Simulation summary

formula; case; method; result
gaseous WCl5(OtBu)⁻; doublet, anion of: (tert-butoxo)pentachlorotungsten; ωB97X-D3(BJ); "highest Hirshfeld atomic spin density on any Cl atom 0.06; Hirshfeld spin density on the OtBu ligand -0.02"
gaseous TiCl3(Me-amd)⁻; doublet, anion of: trichloro(N,N'-dimethylacetamidinato)titanium; ωB97X-D3(BJ); "highest Hirshfeld atomic spin density on any Cl atom 0.04; Hirshfeld spin population on the N,N'-dimethylacetamidinato ligand 0.04"